Within r²SCAN+rVV10, HoCuS2 [Pnma] (remark: 4f levels left out) is found to have a calculated minimum direct band gap of 1.94 eV. Within HSE06 hybrid DFT, nadorite (PbSbO$_{2}$Cl) is found to have a calculated minimum direct band gap of 2.80 eV.